First-principles data

## B8 baria, Sr_Ba center
r²SCAN with HSE06 band edges results
unpaired electrons (charge +2): 0.00
unpaired electrons (charge +1): 1
unpaired electrons (charge 0): 0.00

## silver fluorosulfonate (space group #4), C_O center, Wyckoff position 2a (0.49, 0.76, 0.25)
r²SCAN with HSE06 band edges results
zero phonon line (hole capture at charge -1): 2.56 eV
relaxation energy (hole capture at charge -1): 1.09 eV
mean phonon energy (hole capture at charge -1): 51 meV
classical barrier to nonradiative capture (hole capture at charge -1): 0.49 eV
emission peak if radiative (hole capture at charge -1): 1.47 eV
emission width at 300 K (hole capture at charge -1): 0.64 eV

## CuYS2 (space group #62), Zr_Y center
r²SCAN with HSE06 band edges results
zero phonon line (hole capture at charge 0): 1.86 eV
relaxation energy (hole capture at charge 0): 0.26 eV
mean phonon energy (hole capture at charge 0): 33 meV
lower bound on the Huang Rhys factor (hole capture at charge 0): 7.8
classical barrier to nonradiative capture (hole capture at charge 0): 2.46 eV
emission peak if radiative (hole capture at charge 0): 1.60 eV

## GaAl2N3 (space group Cc), N on Ga's site
DD-RSH-CAM results
transition level above valence band (+2/+1): 1.68 eV
transition level below conduction band (+2/+1): 3.67 eV
transition level above valence band (+1/0): 2.67 eV
transition level below conduction band (+1/0): 2.67 eV
transition level above valence band (0/-1): 3.02 eV
transition level below conduction band (0/-1): 2.32 eV

## 2H-tungsten(IV) sulfide, Hf_W center
DD-RSH-CAM results
transition level above valence band (0/-1): 0.33 eV
transition level below conduction band (0/-1): 1.29 eV
transition level above valence band (-1/-2): 0.90 eV
transition level below conduction band (-1/-2): 0.71 eV

## SiC, La migration by the interstitial mechanism, 3C, charge +3
DFT-r2SCAN results
remark: this method missed its lab check
migration barrier (in all three dimensions): 3.14 eV

## distrontium rhodate (space group #139), dilute Cu dopant
DFT-r2SCAN results
remark: it replaces Rh
heat of solution at saturation: 0.53 eV
change of volume: -1.5 Å³ per solute atom
solute moment: 0.7 μB

## AlInAg2Se4 (101) surface (space group #82), terminated by Se over In, from the bulk band edges
r²SCAN+rVV10 results
electron affinity: 4.8 eV

## InAlN2 (space group Pmc21), N on In's site
r²SCAN with HSE06 band edges results
zero phonon line (electron capture at charge +1): 1.26 eV
relaxation energy (electron capture at charge +1): 0.67 eV
mean phonon energy (electron capture at charge +1): 53 meV
lower bound on the Huang Rhys factor (electron capture at charge +1): 12.6
classical barrier to nonradiative capture (electron capture at charge +1): 0.13 eV
emission peak if radiative (electron capture at charge +1): 0.60 eV

## Sn2SrSe3 (001) surface (space group #71), terminated by SnSe over SrSe, from the bulk band edges
DFT-HSE06 results
electron affinity: 4.4 eV

## high-temperature clinoenstatite (MgSiO3) (space group C2/c), interstitial Mg
r²SCAN with HSE06 band edges results
remark: further charges may be stable
transition level above valence band (+2/0): 6.30 eV
transition level below conduction band (+2/0): 0.28 eV

## Fe2Co3Ni2 (space group C2/m), (112) surface, ending in Fe2Co3Ni2 over Fe2Co3Ni2
DFT-r2SCAN results
moment within spheres of topmost atoms (Co): 1.95 μB
moment within spheres of topmost atoms (Fe): 3.13 μB
moment within spheres of topmost atoms (Ni): 0.81 μB

## C10H8Cl4O6Pb (space group #15), Va_H center, at (0.23, 0.42, 0.75), Wyckoff 8f
r²SCAN+rVV10 with HSE06 band edges results
transition level above valence band (+1/0): 2.58 eV
transition level below conduction band (+1/0): 2.09 eV
transition level above valence band (0/-1): 3.52 eV
transition level below conduction band (0/-1): 1.15 eV

## β-gallium sesquioxide, (C_O + Si_Ga) complex
DFT-r2SCAN results
remark: C_O–Si_Ga(+5) may not be converged
binding energy (positive if they attract) (C_O(+4) + Si_Ga(+1) → C_O–Si_Ga(+5)): -0.94 eV

## Ti3WP6O24 (space group #146), F_O center, 9b site (0.02, 0.82, 0.05)
r²SCAN with HSE06 band edges results
remark: further charges may be stable
zero phonon line (hole capture at charge 0): 2.83 eV
relaxation energy (hole capture at charge 0): 0.80 eV
mean phonon energy (hole capture at charge 0): 115 meV
lower bound on the Huang Rhys factor (hole capture at charge 0): 6.9
classical barrier to nonradiative capture (hole capture at charge 0): 1.30 eV
emission peak if radiative (hole capture at charge 0): 2.03 eV

## Zr7Sr2O16 (11-23) surface (space group #148), terminated by 2 O over 3 O, from the bulk band edges
DFT-r2SCAN results
ionization energy: 6.6 eV

## Ni2LuSi2 (001) surface (space group #139), terminated by a half-occupied layer of Lu over Si
DFT-r2SCAN results
outer atoms move out from slab middle (Lu): -0.36 Å

## Ga2IrRhSr (001) surface (space group #119), terminated by a half-occupied layer of Sr over Ga
DFT-r2SCAN results
work function: 2.1 eV

## Mg3Al2Si3O12 (space group Ia-3d), Si on Al's site
r²SCAN with HSE06 band edges results
remark: further charges may be stable
unpaired electrons (charge +1): 0.00
unpaired electrons (charge 0): 1

## cobalt disilicide (201) surface (space group #64), terminated by Si over Co2Si2
DFT-r2SCAN results
work function: 5.0 eV
lab value: CoSi2 (Fm-3m): work function 4.4 eV

## Mg2PN3 (010) surface (space group #36), terminated by N over Mg2P, from the bulk band edges
DFT-HSE06 results
ionization energy: 5.5 eV

## Nb5Te4 (space group I4/m), dilute Si solute
DFT-r2SCAN results
remark: it replaces Te
heat of solution at saturation: 1.40 eV
change of volume: -5.4 Å³ per solute atom

## Co3Mn4 (3-2-12) surface (space group #148), terminated by Co3Mn4 over Co3Mn4
DFT-r2SCAN results
moment within spheres of topmost atoms (Co): 1.78 μB

## indium orthoniobate (space group #12), H_i center
r²SCAN with HSE06 band edges results
remark: further charges may be stable
zero phonon line (hole capture at charge 0): 4.08 eV
relaxation energy (hole capture at charge 0): 0.70 eV
mean phonon energy (hole capture at charge 0): 94 meV
lower bound on the Huang Rhys factor (hole capture at charge 0): 7.4
classical barrier to nonradiative capture (hole capture at charge 0): 4.12 eV
emission peak if radiative (hole capture at charge 0): 3.39 eV

## mercuric cyanamide (011) surface (space group #14), terminated by Hg over N, C and N, from the bulk band edges
r²SCAN+rVV10 results
ionization energy: 5.9 eV

## In7Pd3 (111) surface (space group #229), terminated by In over Pd3In3
DFT-r2SCAN results
tensile surface stress averaged over directions: 0.0 N/m

## cubic diindium trioxide, (F_O + Va_In) complex
DFT-r2SCAN results
remark: the host may rearrange around F_O–v_In(+1)
binding energy (positive if they attract) (F_O(+1) + v_In(0) → F_O–v_In(+1)): 0.86 eV

## calcite-type gallium orthoborate (10-11) surface, terminated by a half-occupied layer of Ga over O, from the bulk band edges
DFT-HSE06 results
ionization energy: 9.7 eV

## tetragonal diindium trisulfide (001) surface, terminated by 2 S over 2 In, 2 S and In, from the bulk band edges
DFT-r2SCAN results
ionization energy: 6.3 eV

## Ga7Se10 (space group #155), Va_Se center, 9d: 0.59, 0, 0
r²SCAN+rVV10 with HSE06 band edges results
remark: further charges may be stable
zero phonon line (hole capture at charge -1): 1.45 eV
relaxation energy (hole capture at charge -1): 0.30 eV
mean phonon energy (hole capture at charge -1): 21 meV
lower bound on the Huang Rhys factor (hole capture at charge -1): 14.0
classical barrier to nonradiative capture (hole capture at charge -1): 1.11 eV
emission peak if radiative (hole capture at charge -1): 1.15 eV

## Zn2SrF6 (10-10) surface (space group #162), terminated by 2 F over Zn, from the bulk band edges
DFT-HSE06 results
ionization energy: 9.4 eV

## vysotskite (palladium monosulfide), Br_S center, under the most favorable growth conditions for the defect
r²SCAN with HSE06 band edges results
formation energy with Fermi level at valence band top (charge +1): 0.13 eV
formation energy with Fermi level at valence band top (charge 0): 0.96 eV